At the r²SCAN level, the (102) surface of TiB (Pnma) shows an E_surf of 2.99 J/m2. According to r2SCAN+rVV10, the (001) surface of CeHf2N4 (Pnma) has an E_surf of 1.54 J/m2.